DFT results

According to HSE03, CrMoN2 (chromium molybdenum nitride) (space group P4/mmm) (P = 6 GPa) (remark: doubtful) has a computed band-gap energy of 0.00 eV.
At the DFT (r2SCAN) level, SrMgAg5 (space group I-4m2) (+1% biaxial strain in the (001) plane, other dimensions held) shows a computed band-gap energy of 0.00 eV.
According to hybrid DFT (HSE06), NaCl-type CdSe (+1.5% uniaxial strain parallel to [001]) (remark: doubtful) has a computed band-gap energy of 0.31 eV. In the lab, unstrained CdSe (phase not stated) shows a band gap of 1.7 eV (bulk macrocrystals).
According to r2SCAN+SOC, the Zr-W compound Zr3W2 (space group I4/mmm) (in the Ta3W2 lattice) has a computed band-gap energy of 0.00 eV.